First-principles data

Formula; Space group; Case; Theory; Remark; Result
Ag3In2Sn; P4/mmm; +2.25% [100] uniaxial strain, lateral dimensions fixed; MACE-MPA-0 (machine-learned potential); -; "energy relative to the unstrained cell 2.066 meV/atom; uniaxial stress, positive in tension 1.310 GPa"
NaTcO4; I41/a; external pressure of 3 GPa; PBEsol; -; hole mass (harmonic mean over directions) 2.621 m_e
SiNi3; Pm-3m; on the lattice of PtNi3; WC; -; net moment 0.00 μB per atom
Sn6C5Ge; P3m1; -; PBEsol; -; density of states within about 0.4 eV of the Fermi level 0.165 states/eV per atom
Zr3Mo3Bi2; R32; -3% (0001) biaxial strain; PET-MAD-S 1.6 (machine-learned potential); -; "energy relative to the unstrained cell 31.42 meV/atom; mean in-plane stress, positive in tension -9.113 GPa"
ordered Hg0.8Zn0.2Se; R3m; uniaxial [0001] strain of +2%; PBEsol; -; mean transverse strain -0.648 %
ordered Hf0.5Ti0.5O2; R-3m; external pressure of 20 GPa; PBE; -; computed smallest direct gap 1.995 eV
PdAg3; I4/mmm; -; PBEsol; -; computed band gap 0.00 eV
Pb3SSe2; C2/m; -; HSEsol; -; computed smallest direct gap 0.723 eV
W4Te3S5; -; sheet, -0.75% biaxial strain in its plane; PBEsol; doubtful; work function 5.05 eV
InNaO; P4/mmm; +1% (001) biaxial strain; rev-vdW-DF2; -; computed band gap 0.00 eV
ordered W0.5Mo0.5S2; -; sheet; PBE; without LO-TO splitting; top optical phonon 446 cm⁻¹
Cu2InGaO4; P2/m; -; PBEsol; doubtful; hole mass (harmonic mean over directions) 1.082 m_e
InGa5N6; Cm; +0.5% (001) biaxial strain; PBEsol; -; "longest distance from N to its first shell of neighbours 2.133 Å; strain normal to the (001) plane -0.416 %"
fluorite-type CoSi2; -; -0.8% (001) biaxial strain; PBEsol; -; "density of states within about 0.2 eV of the Fermi level 0.338 states/eV per atom; mean Fermi velocity 7.514 10⁵ m/s; energy relative to the unstrained cell 1.019 meV/atom; mean in-plane stress, positive in tension -1.664 GPa"
K2LiLuCl6; R-3m; -; LDA; -; volume 24.1 Å³ per atom